First-principles data

crystal; system; method; net spin on all the Ga atoms [electrons]; net spin on all the Ge atoms [electrons]; net spin on all the Mn atoms [electrons]; net spin on all the N atoms [electrons]
alpha-GaN; gallium-site germanium paired with gallium-site manganese, spin-2 center in the +1 charge state, symmetry close to C1; PBEsol on HSE06 geometries; 0.14; 0.01; 3.56; 0.29